DFT results

| formula | system | method | nearest-neighbour Rh–O distance, charge state +2 [Å] | displacement of Rh from the lattice site in charge state +2 [Å] | nearest-neighbour Rh–O distance, charge state +1 [Å] | displacement of Rh from the lattice site in charge state +1 [Å] | nearest-neighbour Rh–O distance, charge state 0 [Å] | displacement of Rh from the lattice site in charge state 0 [Å] |
|---|---|---|---|---|---|---|---|---|
| β-Ga2O3 | Rh(Ga) center, 4i site, CN = 6 (O), mean d = 2.00 Å | r²SCAN | 1.93 | 0.04 | 1.95 | 0.06 | 2.03 | 0.09 |